{"compound": "reaction Cu(hfac)(cod)(g) + 2/3 [AlH(CH3)2]3(g) → CuAl(s) + Al(hfac)(CH3)2(g) + cod(g) + 2 CH4(g)", "system": "cod: 1,5-cyclooctadiene, hfac: hexafluoroacetylacetonate", "method": "optB88-vdW//rev-vdW-DF2", "remark": "this method missed its lab check, putting depositions too far uphill", "ΔE_elec of reaction [eV]": -2.65, "free energy change of the reaction at 200 °C, 1 bar of each gas [eV]": -3.93, "free energy change of the reaction at 300 °C, 1 bar of each gas [eV]": -4.21, "free energy change of the reaction at 400 °C, 1 bar of each gas [eV]": -4.47}
{"compound": "oxygen vacancy near the a-ZrO₂/a-SiO₂ interface", "system": "4-coordinated site (all Zr) in amorphous ZrO₂, 3.0 Å away from interface 2", "method": "hybrid DFT (HSE06)", "remark": "one site in one model; the glass itself may hold the carrier; a lower structure may be missing; this method missed its lab check", "defect level (+2/0) above E_V of a-ZrO₂ [eV]": 4.82, "(+2/0) charge transition level below the CBM of amorphous ZrO₂ [eV]": 0.24, "defect level (+2/0) above E_V of a-SiO₂ [eV]": 5.33, "(+2/0) charge transition level below the CBM of amorphous SiO₂ [eV]": 2.14}
{"compound": "wurtzite gallium nitride", "system": "(B_Ga + B_Ga) complex, charge +1, C1 symmetry, local vibrational mode: the highest of 13 found about its light atoms", "method": "DFT (r2SCAN)", "remark": "further local modes may be missing", "fractional contribution to the mode's kinetic energy from the defect boron atom whose nearest nitrogen neighbour is closer": 0.68, "fraction of the mode's kinetic energy on an N atom 1.52 Å from the defect's B (larger fraction of 2 such atoms)": 0.14, "mode kinetic energy fraction on N at 1.52 Å from the defect B atom (lower value of 2 such neighbors)": 0.12, "vibration angle from the c-axis for the defect B atom that is closer to its nearest N neighbor [degrees]": 88}
{"compound": "(101)-oriented α-cristobalite SiO₂ with a single-silanol surface concentration of 4.9 × 10¹⁴ cm⁻²", "system": "C atom (in C4H12NO3Si; bonded to N and 3 C) of the adsorbed product of the step O-SiH2(NHtBu)* + O3 → O-SiH(NHtBu)(OOOH)* (earlier: SiH2(NHtBu)2 binds at O-H and loses NHtBu as tBuNH2), at a coverage of 0.61/nm²", "method": "PBEsol ΔSCF on r2SCAN+rVV10 geometries", "remark": "its lab check passed, but had no case like this; the product may have lower forms", "binding energy E_b of the carbon 1s level with respect to the vacuum level of the surface without adsorbates (calibrated to one measured line) [eV]": 291.70}